When a Ta-on-Ga substitution in zincblende GaAs (F-43m, No. 216) (charge +1, spin 1/2, about D2d symmetry, nucleus: As with 4 Ga at 2.45 to 2.46 Å, 4.73 Å from the atom with the most spin, mean of 4 alike) is calculated with r2SCAN on HSE06 geometries (remark: the isotropic part lacks core polarization; in a test radical the isotropic part was over 25% off the all-electron value), the ⁷⁵As isotropic hyperfine coupling constant a_iso is -0.78 MHz and the axial hyperfine interaction parameter b for ⁷⁵As (where A∥ = a + 2b) is 1.68 MHz.